CsO<sub>3</sub>Cl (Pmn2<sub>1</sub>), under biaxial strain of +1.5% in the (100) plane
functional: PBE
remark: doubtful
hole mass (harmonic mean over directions): 6.914 m_e